| crystal | symmetry | case | theory | remark | result |
|---|---|---|---|---|---|
| Mo3Rh2Pt | P4/mmm | on the lattice of V3Rh2Pt | DFT (r2SCAN) | - | mean NN distance 2.646 Å; average of the 12 shortest interatomic distances from the Mo site 2.680 Å |
| BaCu2P2 | P4/nmm | - | PET-OMat-S (machine-learned potential) | - | lowest zone-center optical phonon frequency (negative if imaginary) 68.42 cm⁻¹ |
| TaTiW | Imma | - | PET-OMat-S (machine-learned potential) | - | G_VRH 57.14 GPa; isotropic Young's modulus in the Voigt–Reuss–Hill (VRH) scheme 156.8 GPa; Poisson's ratio (Hill) 0.372; longitudinal sound speed in the polycrystalline material 4.582 km s⁻¹; isotropic aggregate V_S 2.071 km s⁻¹; θ_D from elastic constants 269.6 K |
| TaPO5 | P4/nmm | - | hybrid DFT (HSE06) | - | theoretical lowest direct band-gap energy E_dir 5.930 eV |
| Ta2TiSi2C5 | No. 156 | (11-20) biaxial strain, ε = -3% | DFT (PBEsol) | without LO-TO splitting | highest phonon wavenumber at q = 0 (without LO–TO splitting) 798 cm⁻¹ |
| K2GaBiO4 | P2/m | - | hybrid DFT (HSE06) | - | theoretical bandgap energy 2.3 eV |
| CaMgRh2N2 | No. 123 | - | WC | - | theoretical bandgap energy 0.0 eV |
| In5Ge | No. 10 | - | DFT (r2SCAN) | doubtful: the cells may differ in a second way, such as a distortion that only some of them made, so their differences needn't come from the stated change | cell length a 5.403 Å; lattice parameter b 3.392 Å; c 8.634 Å; mean nearest-neighbour (NN) distance of germanium for a coordination number of 8 3.071 Å |